DFT results

amorphous ternary oxide containing indium and zinc in a mole ratio of 5 to 1, In atom (bonded to 5 O at 2.09 to 2.22 Å) (the higher in coupling of 2 such), quenched structure 6, no defects
functional: LAK on r2SCAN geometries
remark: such values missed their lab check, which had only other elements; a learned potential made the glass
¹¹⁵In NQCC (C_Q): 238 MHz